First-principles data

formula & case & theory & remark & result \\
\hline
missing oxygen atom in amorphous In-Ga-Zn oxide with In, Ga and Zn in the atomic ratio 1:2:1 & 171-atom sample no. 4 & r2SCAN + transition-state theory & a learned potential made the glass; not checked against measurements; corrected for the glass's own relaxation & log₁₀(D / cm² s⁻¹) in charge state +2 at 100 °C -27.1; log₁₀(D / cm² s⁻¹) in charge state +2 at 200 °C -21.7; log₁₀(D / cm² s⁻¹) in charge state +2 at 300 °C -18.2; log₁₀(D / cm² s⁻¹) in charge state +2 at 400 °C -15.7 \\
β-Si3N4(0001) with 6.0 NH2 and 6.0 NH per nm² & Cl atom (bonded to Ge; Cl-Ge 2.19 Å; one of 2 alike) of intact adsorbed GeCl4, coverage 0.67 per nm² & PBEsol ΔSCF on r2SCAN+rVV10 geometries & not checked against measurements; a bond of the surface opens & chemical shift ΔE_b of the chlorine 2p3/2 binding energy relative to chlorine bonded to germanium in GeCl4 vapour -3.91 eV \\
polar o-Hf0.5Zr0.5O2 with 6.25% of the cations replaced by Ge & (001) film at 0% biaxial strain, one quasi-random Hf15Zr15Ge2O64 cell, uniform polarization reversal with oxygen crossing the cation planes, through Pbcm & r²SCAN & not checked against measurements & ΔE_sw (switching barrier) 185.8 meV per formula unit; energy difference between the reversed and initial states at fixed dopant positions 0.2 meV per formula unit; half the switched polarization along c 79.2 μC cm⁻² \\
isolated neutral S–Ir atom pair & lowest electronic state found, classical scattering by the repulsive part of the potential, Ir striking S at rest, by laboratory energy & scalar-relativistic r2SCAN & not checked against measurements & nuclear stopping cross section per target atom at a projectile energy of 700 eV 674 eV Å²; nuclear stopping cross section per target atom at a projectile energy of 2099 eV 1300 eV Å²; nuclear stopping cross section per target atom at a projectile energy of 6996 eV 2360 eV Å²; nuclear stopping cross section per target atom at a projectile energy of 20987 eV 3620 eV Å² \\